diamond cubic Si [Fd-3m], interstitial Ir, charge 0, spin 1/2, about Cs symmetry, nucleus: Si with 4 Si at 2.33 to 2.53 Å and 1 Ir at 2.38 Å, 4.69 Å from the atom with the most spin by DD-PBE0 on HSE06 geometries → atomic spin population (Voronoi partitioning) 0.118 electrons